First-principles data

KRbNaBiF6 in F-43m (on the lattice of KRbNaInF6) was studied in r²SCAN, where its lowest optical phonon at the zone centre (negative if imaginary) equals -111.3 cm⁻¹. α-Ti in P6_3/mmc, no. 194 ([11-20]–[1-100] shear strain: +3%) was studied in HSE, where its lowest optical phonon at the zone centre (negative if imaginary) equals 59.84 cm⁻¹. SnSi2 in C2/m, no. 12 was studied in GGA-PBEsol, where its lowest optical phonon at the zone centre (negative if imaginary) equals 66.17 cm⁻¹, its mean lattice thermal conductivity at 300 K equals 27.90 W/(m K) and its mean lattice thermal conductivity at 300 K with a single isotope of each element equals 29.97 W/(m K). Within HSE, CsAsN2 in Fd-3m, no. 227 is found to have a lowest optical phonon at the zone centre (negative if imaginary) of -193.0 cm⁻¹. Within PET-MAD-S 1.6 (machine-learned potential), BaCdF4 in Cmcm, no. 63 is found to have a lowest optical phonon at the zone centre (negative if imaginary) of -118.7 cm⁻¹. Nb5Ru in Cmmm was studied in PET-OMat-S (machine-learned potential), where its lowest optical phonon at the zone centre (negative if imaginary) equals 115.6 cm⁻¹. Within r²SCAN, Be2HgZnSe4 in Cm is found to have a lowest optical phonon at the zone centre (negative if imaginary) of 28.52 cm⁻¹. Within r²SCAN, Ta2O5 in Pmmn (-3% biaxial strain in the (001) plane) is found to have a lowest optical phonon at the zone centre (negative if imaginary) of 19.58 cm⁻¹. Within GGA-PBEsol, MgMoS4 in P2/c is found to have a lowest optical phonon at the zone centre (negative if imaginary) of 42.75 cm⁻¹. Within HSE03, L10 NiFe (under biaxial strain of +1% in the (110) plane) is found to have a lowest optical phonon at the zone centre (negative if imaginary) of 199.7 cm⁻¹. Within r²SCAN, ordered In0.8Ga0.2P0.4Sb0.6 in R3m, no. 160 (under biaxial strain of +1.6% in the (0001) plane) is found to have a lowest optical phonon at the zone centre (negative if imaginary) of 28.70 cm⁻¹. Within PET-OMAD-S (machine-learned potential), Ag2CuSbTe4 in I-42m, no. 121 ([100] axis strained uniaxially by -1%) is found to have a lowest optical phonon at the zone centre (negative if imaginary) of 27.06 cm⁻¹. Within GGA-PBEsol, Ga2Te5 in I4/m (-2.4% biaxial strain in the (001) plane) is found to have a lowest optical phonon at the zone centre (negative if imaginary) of 58.05 cm⁻¹, a mean lattice thermal conductivity at 300 K of 2.942 W/(m K), a lattice thermal conductivity across the c axis at 300 K of 2.849 W/(m K), a lattice thermal conductivity along the c axis at 300 K of 3.126 W/(m K) and a mean lattice thermal conductivity at 300 K with a single isotope of each element of 2.993 W/(m K). Within GGA-PBEsol, SbSO in I4/mmm, no. 139 is found to have a lowest optical phonon at the zone centre (negative if imaginary) of 19.91 cm⁻¹. Within rev-vdW-DF2, HfMoSe3Te in P3m1, no. 156 is found to have a lowest optical phonon at the zone centre (negative if imaginary) of 24.18 cm⁻¹. Within GGA-PBEsol, CsTiO6Cl in P312, no. 149 is found to have a lowest optical phonon at the zone centre (negative if imaginary) of 16.88 cm⁻¹, a mean electronic relative permittivity of 3.997 and a long-wavelength refractive index (mean over directions) of 1.999. ordered In0.75Al0.25P in P-4m2, no. 115 was studied in GGA-PBEsol, where its lowest optical phonon at the zone centre (negative if imaginary) equals 59.65 cm⁻¹, its mean lattice thermal conductivity at 300 K equals 29.71 W/(m K), its lattice thermal conductivity across the c axis at 300 K equals 32.86 W/(m K), its lattice thermal conductivity along the c axis at 300 K equals 23.41 W/(m K) and its mean lattice thermal conductivity at 300 K with a single isotope of each element equals 29.80 W/(m K). W2IrCo in I4/mmm was studied in r²SCAN, where its lowest optical phonon at the zone centre (negative if imaginary) equals 134.8 cm⁻¹. TiPd2 in I4/mmm, no. 139 ([100] axis strained uniaxially by +3%) was studied in DFT-LDA, where its lowest optical phonon at the zone centre (negative if imaginary) equals 141.2 cm⁻¹. Within PET-OMAD-S (machine-learned potential), Ta2GaB in R3m, no. 160 is found to have a lowest optical phonon at the zone centre (negative if imaginary) of 107.5 cm⁻¹. Ti2Ni in I4/mmm, no. 139 (under biaxial strain of +2.4% in the (001) plane) was studied in r²SCAN, where its lowest optical phonon at the zone centre (negative if imaginary) equals 165.5 cm⁻¹. Within GGA-PBEsol, Cd2Mg2S3Se in Pmm2 is found to have a lowest optical phonon at the zone centre (negative if imaginary) of 43.55 cm⁻¹, a mean electronic relative permittivity of 5.299 and a long-wavelength refractive index (mean over directions) of 2.302. BaSrZn in F-43m, no. 216 was studied in HSE, where its lowest optical phonon at the zone centre (negative if imaginary) equals 86.34 cm⁻¹. Rh2O3(II)-type In2O3 (under biaxial strain of -3% in the (010) plane) was studied in HSE, where its lowest optical phonon at the zone centre (negative if imaginary) equals 101.5 cm⁻¹. Zn3SSe2 in Cmc2_1, no. 36 was studied in r²SCAN, where its lowest optical phonon at the zone centre (negative if imaginary) equals 59.23 cm⁻¹, its mean lattice thermal conductivity at 300 K equals 14.73 W/(m K) and its mean lattice thermal conductivity at 300 K with a single isotope of each element equals 15.42 W/(m K). AlSb in P4_2/mnm, no. 136 ([110] axis strained uniaxially by -1%) was studied in GGA-PBEsol, where its lowest optical phonon at the zone centre (negative if imaginary) equals 11.42 cm⁻¹, its mean lattice thermal conductivity at 300 K equals 11.45 W/(m K), its lattice thermal conductivity across the c axis at 300 K equals 9.994 W/(m K), its lattice thermal conductivity along the c axis at 300 K equals 14.35 W/(m K) and its mean lattice thermal conductivity at 300 K with a single isotope of each element equals 11.57 W/(m K). Experimentally, AlSb (F-43m) has a thermal conductivity of 60 W/(m K) (298 K, undoped). Experimentally, unstrained AlSb (F-43m) has a thermal conductivity of 0.6 W/(cm K) (298 K, lattice part). Within r²SCAN, In2BiSbSe4 in P2/m, no. 10 (under biaxial strain of -0.8% in the (001) plane) is found to have a lowest optical phonon at the zone centre (negative if imaginary) of -42.81 cm⁻¹. HfZr2Ru3 in P4/mmm, no. 123 ([001] axis strained uniaxially by -4.5%) was studied in r²SCAN, where its lowest optical phonon at the zone centre (negative if imaginary) equals 79.07 cm⁻¹. Within HSE, Rb4Li2BiSb in Amm2, no. 38 (uniaxial ε_[001] = +3%, ε⊥ = 0) is found to have a lowest optical phonon at the zone centre (negative if imaginary) of 40.23 cm⁻¹. FeAl in Imma, no. 74 (under 6 GPa pressure) was studied in PET-OMat-S (machine-learned potential), where its lowest optical phonon at the zone centre (negative if imaginary) equals 162.4 cm⁻¹. BaFe2C2 in I4/mmm, no. 139 (under biaxial strain of +3% in the (001) plane) was studied in SOGGA, where its lowest optical phonon at the zone centre (negative if imaginary) equals 91.07 cm⁻¹. Ti3ZnC2 in P6_3/mmc, no. 194 was studied in PET-MAD-S 1.6 (machine-learned potential), where its lowest optical phonon at the zone centre (negative if imaginary) equals 58.23 cm⁻¹.